Simulation summary

With PBEsol on HSE06 geometries, we obtain for the H interstitial next to the H interstitial (H_i–H_i) in alpha-quartz SiO2 (charge -1, spin 1/2, about C2 symmetry, nucleus: O with 2 Si at 1.58 to 1.73 Å, 2.23 Å from the atom with the most spin, mean of 2 alike) (remark: this charge is never the stable one) a ¹⁷O A_iso of 2.05 MHz, an electron–nuclear dipolar coupling constant T for ¹⁷O (A∥ = A_iso + 2T) of -5.70 MHz, an electric quadrupole interaction constant eQV_zz/h of O-17 of -4.39 MHz and a Voronoi spin population of the atom of 0.031 electrons.
With PBEsol on HSE06 geometries, we obtain for the Fe interstitial (Fe_i) in m-HfO2 (charge +3, spin 3/2, about Ci symmetry, nucleus: O with 1 Fe at 1.81 Å and 3 Hf at 2.19 to 2.29 Å, 1.81 Å from the atom with the most spin, mean of 2 alike) a ¹⁷O A_iso of -1.79 MHz, an electron–nuclear dipolar coupling constant T for ¹⁷O (A∥ = A_iso + 2T) of 3.61 MHz, an electric quadrupole interaction constant eQV_zz/h of O-17 of -2.87 MHz and a Voronoi spin population of the atom of 0.117 electrons.